{"formula": "CaLi", "sg": "Pm3̄m", "xc": "DFT-PBEsol", "bulk modulus [GPa]": 17}
{"formula": "NaCl-type radium oxide", "xc": "DFT-PBEsol", "bulk modulus [GPa]": 70}
{"formula": "Co7Au", "sg": "Fm-3m", "xc": "BEEF-vdW", "remark": "doubtful: the cell is unstable against strain in DFT", "bulk modulus [GPa]": 175}
{"formula": "HfZrTaTe6", "sg": "Cm", "xc": "r2SCAN+D3(BJ)", "bulk modulus [GPa]": 30}
{"formula": "Al₂C₃Ta₅", "sg": "R3̄m", "xc": "SevenNet-l3i5 (machine-learned potential)", "bulk modulus [GPa]": 194}
{"formula": "B₁₂Ti", "sg": "Fm3̄m", "xc": "PET-OMat-S (machine-learned potential)", "bulk modulus [GPa]": 213}
{"formula": "Ga₃In₄P₆Sb", "sg": "R3m", "xc": "SevenNet-l3i5 (machine-learned potential)", "bulk modulus [GPa]": 60}
{"formula": "Cr₃Ir₇", "sg": "C2/m", "xc": "MACE-MPA-0 (machine-learned potential)", "bulk modulus [GPa]": 312}
{"formula": "CaLaAlSn", "sg": "Amm2", "xc": "DFT-PBEsol", "bulk modulus [GPa]": 50}
{"formula": "ScGaAl2O6", "sg": "P-3m1", "xc": "DFT-PBEsol", "bulk modulus [GPa]": 210}
{"formula": "Hf2CoIn", "sg": "P4/mmm", "xc": "PET-OMat-S (machine-learned potential)", "bulk modulus [GPa]": 110}
{"formula": "C₂CrN₂Ti₃", "sg": "P3m1", "xc": "DFT-r2SCAN", "bulk modulus [GPa]": 269}
{"formula": "Al₃CuP₂Se₂", "sg": "P4̄m2", "xc": "DFT-PBEsol", "bulk modulus [GPa]": 79}
{"formula": "SrLiAs", "sg": "P63/mmc", "xc": "optPBE-vdW", "bulk modulus [GPa]": 41}
{"formula": "TaVW₆", "sg": "Cmmm", "xc": "PET-OMat-S (machine-learned potential)", "bulk modulus [GPa]": 268}
{"formula": "Cd₃Hg₂Se₄Te", "sg": "Imm2", "xc": "Stillinger-Weber (force field)", "bulk modulus [GPa]": 50}